Simulation summary

* W$_{3}$Pb (C2/m): DFT-r2SCAN formation energy 0.07 eV per atom
* MnAl$_{3}$N$_{4}$ (P-4m2): DFT-r2SCAN formation energy -1.26 eV per atom
* Sr$_{6}$ZrTi$_{3}$Tc$_{2}$O$_{18}$ (I4): r2SCAN+U formation energy -3.18 eV per atom
* W$_{2}$NiC$_{2}$ (Pmm2): DFT-r2SCAN formation energy -0.06 eV per atom